Simulation summary

Calculations on a pair made of sulfur incorporated on the nitrogen sublattice and lithium incorporated on the aluminum sublattice (S_N–Li_Al) in wurtzite AlN (charge +2, spin 3/2, about C3v symmetry, nucleus: N with 4 Al at 1.87 to 1.90 Å, 2.91 Å from the atom with the most spin, mean of 6 alike) with r2SCAN on HSE06 geometries (remark: the ground state is unsure) yield a ¹⁴N nuclear quadrupole coupling constant of 0.13 MHz and a site spin magnetisation (Voronoi-cell integration) of 0.042 electrons.
Calculations on As on N's site next to interstitial H in wurtzite GaN (P63mc) (charge 0, spin 1/2, about Cs symmetry, nucleus: N with 4 Ga at 1.90 to 1.96 Å, 1.96 Å from the atom with the most spin, mean of 2 alike) with DD-PBE0 on HSE06 geometries (remark: this charge is never the stable one; the sign means little, as η is near 1) yield a ¹⁴N nuclear quadrupole coupling constant of 0.86 MHz.
With r2SCAN on HSE06 geometries, we obtain for a pair made of titanium incorporated on the silicon sublattice and carbon incorporated on the silicon sublattice (Ti_Si–C_Si) in beta-Si3N4 (charge -3, spin 1/2, about C1 symmetry, nucleus: N with 1 C at 1.43 Å, 1 Si at 1.70 Å and 1 Ti at 1.91 Å, 1.91 Å from the atom with the most spin) a ¹⁴N nuclear quadrupole coupling constant of 2.73 MHz and a site spin magnetisation (Voronoi-cell integration) of -0.012 electrons.